Calculated properties

[PET-OMAD-S (machine-learned potential)] Al3InSb4 [P-43m]: excess enthalpy over a mechanical mixture of F-43m AlSb and F-43m InSb = 6.808 meV/atom
[DFT-PBE] ordered Al0.5In0.5Sb [P-4m2]: excess enthalpy over a mechanical mixture of F-43m AlSb and F-43m InSb = 10.79 meV/atom
[DFT-PBEsol] ordered Al0.25In0.75Sb [P-43m]: excess enthalpy over a mechanical mixture of F-43m AlSb and F-43m InSb = 5.638 meV/atom